the Cd5Se3Te2(010) surface (No. 160) (film thickness 6.6 Å) was studied in AM05 (remark: doubtful: it includes the strain energy of another functional's geometry), where its surface energy σ equals 0.3 J m⁻².
the MgCd2Zn2S5(100) surface (No. 44) (film thickness 7.9 Å) was studied in PET-OMAD-S (machine-learned potential), where its surface energy σ equals 0.5 J m⁻².
Within DFT (PBEsol), the FeCu2Al4(0001) surface (No. 166) (film thickness 13.2 Å) is found to have a surface energy σ of 1.6 J m⁻².
Within WC, the CsGeBiBr6(11-20) surface (No. 149) (film thickness 10.9 Å) (remark: doubtful: it includes the strain energy of another functional's geometry) is found to have a surface energy σ of 0.2 J m⁻².
Within DFT (r2SCAN), the inverse perovskite Sr3GeO(100) surface (No. 62) (film thickness 7.1 Å) is found to have a surface energy σ of 0.6 J m⁻².
the Na2ZnPH(100) surface (No. 11) (film thickness 12.0 Å) was studied in PET-OMat-S (machine-learned potential), where its surface energy σ equals 0.2 J m⁻².
Within PET-OMat-S (machine-learned potential), the MnFeAl(100) surface (No. 129) (film thickness 4.2 Å) is found to have a surface energy σ of 2.3 J m⁻².
the TiAuZn2(110) surface (No. 216) (film thickness 6.6 Å) was studied in PET-OMat-S (machine-learned potential), where its surface energy σ equals 1.2 J m⁻².